Ca-Cu-Zn-Al compound CaCuZnAl (R3m), neutral Zn vacancy, calculated in a cell of 32 atoms by GGA-PBEsol => mean density of states in a window of roughly ±0.4 eV centred on E_F 0.432 states/eV per atom
bcc W by vdW-DF3-opt2 => mean density of states in a window of roughly ±0.4 eV centred on E_F 0.472 states/eV per atom, Hill shear modulus 139.1 GPa, isotropic Young's modulus in the Voigt–Reuss–Hill (VRH) scheme 363.6 GPa, elastic stiffness coefficient c11 515.4 GPa, elastic stiffness coefficient c12 212.4 GPa, elastic stiffness coefficient c44 131.4 GPa [expt.: shear modulus = 161 GPa (polycrystal, 293 K), Young's modulus = 400 GPa (bcc), C11 = 522.4 GPa (bcc, 298 K), C12 = 204.6 GPa (bcc, 298 K), C44 = 151.4 GPa (cubic, single crystal, 293 K)]
Ni2TeSe3, 2D sheet by GGA-PBEsol => mean density of states in a window of roughly ±0.4 eV centred on E_F 0.577 states/eV per atom
La-Ru-Ga compound LaRu2Ga3 (P6/mmm), Si dopant on a Ga site, 1-in-18 replacement by r²SCAN => mean density of states in a window of roughly ±0.4 eV centred on E_F 0.743 states/eV per atom
Sn2GeSi11 (P1), In dopant on a Sn site (next to 2 Si and 2 Sn), 1-in-4 replacement by GAM => mean density of states in a window of roughly ±0.4 eV centred on E_F 0.049 states/eV per atom
YCoSi (yttrium cobalt silicide) (P4/nmm) by r²SCAN => mean density of states in a window of roughly ±0.4 eV centred on E_F 0.684 states/eV per atom
Mn-Fe compound Mn7Fe (Fm-3m) by r²SCAN => mean density of states in a window of roughly ±0.4 eV centred on E_F 0.780 states/eV per atom, spin polarisation near the Fermi level -56.94 %, maximum atom-resolved spin moment 3.805 Bohr magnetons
Zr4CuN2 (zirconium copper nitride) (P21/m) by SOGGA => mean density of states in a window of roughly ±0.4 eV centred on E_F 0.521 states/eV per atom
Au-Ag-Ga-Sn compound Au4Ag4GaSn (C2) by optB88-vdW => mean density of states in a window of roughly ±0.4 eV centred on E_F 0.280 states/eV per atom
Ta2WMoSe8 (P3m1), I substituting for Se (site 1 of 8), 1 in 24 by r²SCAN+D3(BJ) => mean density of states in a window of roughly ±0.4 eV centred on E_F 0.324 states/eV per atom
Zr-Ga compound Zr5Ga4 (P63/mcm), Pb dopant on a Ga site (8-fold site), 1-in-16 replacement by HSE => mean density of states in a window of roughly ±0.4 eV centred on E_F 0.718 states/eV per atom
Cr-Pd-Ag compound CrPd9Ag2 (P4/mmm), Cu dopant on a Pd site (site 1 of 4), 1-in-18 replacement by GGA-PBEsol (remark: not the ground state) => mean density of states in a window of roughly ±0.4 eV centred on E_F 1.062 states/eV per atom, spin polarisation near the Fermi level 20.98 %, total spin moment m_s of the cell 5.469 Bohr magnetons, maximum atom-resolved spin moment 2.626 Bohr magnetons
WNiAl2 (Fm-3m) by TM => mean density of states in a window of roughly ±0.4 eV centred on E_F 0.815 states/eV per atom
LaIr3Pt2 (P6/mmm), Ba substituting for La, 1 in 6 by vdW-DF-C09 => mean density of states in a window of roughly ±0.4 eV centred on E_F 0.894 states/eV per atom
Y5Ge3 (yttrium germanide) (Fmmm) by r²SCAN+rVV10 => mean density of states in a window of roughly ±0.4 eV centred on E_F 0.879 states/eV per atom
La-Ga compound La3Ga (P63/mmc), Al dopant on a Ga site, 1-in-6 replacement by r²SCAN => mean density of states in a window of roughly ±0.4 eV centred on E_F 0.995 states/eV per atom
Ta5Si3 (tantalum silicide) (Fmmm), Ni dopant on a Si site (9-fold site), 1-in-12 replacement by HSE => mean density of states in a window of roughly ±0.4 eV centred on E_F 0.224 states/eV per atom
V15W (Cmmm) by r²SCAN => mean density of states in a window of roughly ±0.4 eV centred on E_F 1.515 states/eV per atom
ZrTaTiWC4 (Cm) by HSE => mean density of states in a window of roughly ±0.4 eV centred on E_F 0.281 states/eV per atom, Hill shear modulus 218.6 GPa, isotropic Young's modulus in the Voigt–Reuss–Hill (VRH) scheme 531.8 GPa, ω_max(Γ) of the simulation cell 734.2 cm-1, mixing enthalpy with respect to C2/m ZrTi2WC4 and C2/m ZrTa2WC4 -10.59 meV atom⁻¹, ν (Hill average) 0.216
TiHf2TaSe8 (titanium hafnium tantalum selenide) (P2/m) by vdW-DF2 => mean density of states in a window of roughly ±0.4 eV centred on E_F 0.423 states/eV per atom
LaAg2Si2 (lanthanum silver silicide) (I4/mmm), As dopant on a Si site, 1-in-10 replacement by HSE => mean density of states in a window of roughly ±0.4 eV centred on E_F 0.189 states/eV per atom
SrNi2Si2N (I4/mmm) by GGA-PBEsol => mean density of states in a window of roughly ±0.4 eV centred on E_F 0.349 states/eV per atom
Sn2Mo2S7Te (Cm), Ta substituting for Mo, 1 in 6 by r²SCAN+D3(BJ) => mean density of states in a window of roughly ±0.4 eV centred on E_F 0.365 states/eV per atom
Nb14WPt (Cmmm), neutral Nb vacancy (site 3 of 6), 32-atom cell by GGA-PBEsol => mean density of states in a window of roughly ±0.4 eV centred on E_F 1.023 states/eV per atom